DFT results

Q: What does rev-vdW-DF2 give for the band of the Si-O stretch of O bonded to Al and Si (mixed with the Al-O stretch of O bonded to Al and Si; one mode per cell) at the reacting site after the step O-SiMe3* + AlMe3 → O-AlMe2* + SiMe4 (earlier: SiMe3(NMe2) binds at O-H and loses NMe2 as HNMe2) on α-cristobalite SiO2(101) with 4.9 single silanols per nm² (1.6 nm² cell) (remark: such values missed their lab check in r2SCAN+rVV10; the product may have lower forms)?
A: The harmonic wavenumber is 1052 cm-1.

Q: What does r²SCAN+rVV10 give for the band of the antisymmetric N-H stretch of weakly hydrogen-bonded NH2 bonded to Hf and Si (2 modes per cell) at the reacting site after the step N-HfCl3* + N2H4 → N-HfCl2(NHNH2)* + HCl (earlier: HfCl4 binds at N-H and loses Cl as HCl) on β-Si3N4(0001) surface terminated with 6.0 NH2 and 6.0 NH per nm² (simulation cell of 1.5 nm²) (remark: such values missed their lab check in r2SCAN+rVV10; the product may have lower forms)?
A: The harmonic wavenumber (intensity-weighted mean) is 3547 cm-1 and the harmonic wavenumber with D in place of H is 2609 cm-1.